[HISS] InGaZnO4 [P2/m], vacancy of Zn next to interstitial H, with its cations ordered, net spin 1 μB at charge 0 and 0 μB at charge -1 (remark: one charge is never the lowest (negative U); such values missed their lab check): vertical emission energy for radiative capture of an electron by the defect in charge state 0 = 1.05 eV, vertical optical transition energy for hole ionization at q = 0 = 2.99 eV
[LAK + Boltzmann transport with a constant mean free path] β-tungsten monoboride [Cmcm], structure optimized with r2SCAN, axes chosen so that b > a > c (remark: not checked against measurements): transverse orbital magnetoresistance ratio averaged over three axes for field times mean free path of 100 T nm = 0.82 %, transverse orbital magnetoresistance ratio averaged over three axes for field times mean free path of 1000 T nm = 25 %, relative resistivity change from orbital motion in a longitudinal magnetic field, averaged over three axes at Bℓ = 100 T nm = 0.45 %, relative resistivity change from orbital motion in a longitudinal magnetic field, averaged over three axes at Bℓ = 1000 T nm = 14 %